Ag3RhCo6 (#156), same cell size and shape as Ir3RhCo6 | DFT-PBEsol | mean distance to the nearest neighbour 2.465 Å | mean distance from the Ag site to its 12 nearest neighbours 2.632 Å